Simulation summary

With CCSD(T)//ωB97X-D3(BJ), we obtain for the unimolecular decomposition of ClF3(g) to ClF2(g) and F(g) (remark: not checked against measurements) a dissociation energy at 0 K of 1.96 eV. Calculations on Co(CO)3(NO) adsorbed on the clean, buckled-dimer Si(100)-p(2×2) surface (coverage 0.85 per nm², intact) with r2SCAN+rVV10 yield a shortest bond from adsorbate Co to surface Si of 2.42 angstrom, a shortest bond from adsorbate C to surface Si of 1.99 angstrom, a shortest bond from adsorbate N to surface Si of 1.78 angstrom, a shortest bond from adsorbate O to surface Si of 1.72 angstrom, a largest N-O bond length change upon adsorption of 0.305 angstrom and a largest Co-N bond length change upon adsorption of 0.237 angstrom. With HSE06 (relaxed in HSE06), we obtain for amorphous indium zinc oxide (1:3 In:Zn) with one O replaced by Cl (at an O site originally bonded to Zn at 1.95 Å, Zn at 1.98 Å, Zn at 2.01 Å, In at 2.22 Å) (remark: a learned potential made the glass; not checked against measurements; one site in one model) an Ec − ε(1-/1+) of -1.49 eV. With DD-PBE0, we obtain for H interstitial in amorphous In-Ga-Zn-O (In:Ga:Zn = 4:2:3) (168-atom sample no. 4, Fermi level at the conduction band minimum, against ½H2) (remark: a learned potential made the glass; not checked against measurements) a formation energy of the most favorable site in the +1 charge state of -1.13 eV and a formation energy E_f at the most favorable site for charge -1, with the -1 state restricted to the hydride of 0.24 eV.